Task: estimate the OFR2 result for AlFeOsTi (space group F-43m) (+2.4% biaxial strain parallel to (001)).
Answer: volume per atom 13.5 Å3/atom